First-principles data

solid Zn4(OCH2tBu)4(Et)4 (crystalline molecular solid, P42/n symmetry, primitive-cell Z = 2) was studied in r²SCAN+rVV10//rev-vdW-DF2 (remark: the same calculation in rev-vdW-DF2 missed its lab check on differences between like compounds; melting and decomposition are ignored; a very soft mode may overstate the entropy and pressure), where its log₁₀[p_vap(225 °C)/Pa] equals 0.0.
solid Os(C14H15)(C5Me5) (C14H15 has SMILES Cc1c2c(c(C)[c-]3cccc13)CCC2) (molecular crystal, space group P1̄, Z = 2 in the primitive cell, hypothetical structure based on the Ru analogue) was studied in rev-vdW-DF2 (remark: this method missed its lab check on differences between like compounds; melting and decomposition are ignored; this method overstates metal-organics' vapor pressures, on average over tenfold; this functional's sublimation energies depend on the pseudopotentials), where its log₁₀[p_vap(25 °C)/Pa] equals -5.8, its log₁₀[p_vap(125 °C)/Pa] equals 0.0, its log₁₀[p_vap(175 °C)/Pa] equals 2.0, its log₁₀[p_vap(225 °C)/Pa] equals 3.5 and its sublimation point at 1 Torr equals 452 K.
Within r²SCAN+rVV10//rev-vdW-DF2, solid Mg(C9H15BN)2 (C9H15BN has SMILES CC1=CB(N(C)C)C=C(C)[CH-]1) (molecular crystal, space group P21/c, 2 formula units per primitive cell) (remark: the same calculation in rev-vdW-DF2 missed its lab check on differences between like compounds; melting and decomposition are ignored; a very soft mode may overstate the entropy and pressure) is found to have a log₁₀[p_vap(25 °C)/Pa] of -4.7, a log₁₀[p_vap(100 °C)/Pa] of -0.1, a log₁₀[p_vap(150 °C)/Pa] of 2.0, a log₁₀[p_vap(200 °C)/Pa] of 3.7 and a sublimation point at 1 Torr of 426 K.